{"formula": "MgPbO3", "sg": "R3c", "xc": "rev-vdW-DF2", "calculated energy band gap [eV]": 1.03}